At the r²SCAN+rVV10 level, a top Si atom (originally bonded to 3 O and 1 F) carrying 1 NMe2 (the surface has 1 F fewer) on a-SiO$_2$ surface, F surface density 4.1 nm⁻² (1.45 nm² supercell) (remark: a state may be metastable; one patch of a glass that a learned potential made) shows a Bader charge on Si of 3.33 e, a total Bader charge on the ligands of -0.76 e, a distance the Si atom is displaced outwards of 0.02 Å, a bond length from the Si atom to its nearest bonded surface atom of 1.62 Å and a number of surface bonds retained by the Si atom of 3.